First-principles data

an As dangling bond (backed by two Ga) with added SH near the interface of Al2O3 on As-terminated GaAs(001) (0.7 Å into the GaAs from interface 1, the upper As-terminated (001) face of GaAs against Al2O3) was studied in HSE (remark: one site in one model; one charge is only metastable; a lower structure may be missing; the passivant doesn't stay bonded at the defect; the defect moves or rebonds away from this site; this method missed its lab check), where its Fermi level position above the GaAs VBM where the stable charge state changes between +1 and 0 equals -0.69 eV.